Computed values

PdPt₄Ni₃ (I4/mmm, No. 139), +0.5% biaxial strain in the (110) plane by PBEsol -> ε_zz (z normal to the (110) plane) -0.437 %
Ti₄PtGa (I422, No. 97), +1.6% biaxial strain in the (110) plane by r2SCAN -> ε_zz (z normal to the (110) plane) -2.384 %